Simulation summary

With vdW-DF2, we obtain for Co4N (Pm-3m) (at 8 GPa) a theoretical energy band gap of 0.00 eV.
With PBEsol, we obtain for L12 Pd3Sn (Pm-3m) (-1.5% biaxial strain in the (111) plane) a theoretical energy band gap of 0.00 eV.